Simulation summary

* monoclinic ZrO2 [P21/c], Sr on Zr's site next to a vacancy of O, charge +1, spin 1/2, on the O site with 3 Zr at a mean 2.09 Å, about C1 symmetry, nucleus: Zr with 7 O at 2.02 to 2.38 Å, 2.34 Å from the atom with the most spin: r2SCAN on HSE06 geometries (remark: this charge is never the stable one; the isotropic part lacks core polarization; in a test radical the isotropic part was over 25% off the all-electron value) anisotropic component (A∥ − A_iso)/2 of the ⁹¹Zr hyperfine tensor -1.10 MHz